Computed values

crystal  symmetry  method  result
BaLuAgSe₂S  Cmcm  r2SCAN+rVV10  band center ε_4f − E_VBM of occupied Lu states -4.73 eV; n(Se 4p) per atom summed over filled states 5.0; band center ε_4p − E_VBM of occupied Se states -2.20 eV; n(S 3p) per atom summed over filled states 5.0; band center ε_3p − E_VBM of occupied S states -2.96 eV
Na2MnNp2S6  C2/m  DFT (r2SCAN)  band center ε_3p − E_VBM of occupied S states -2.36 eV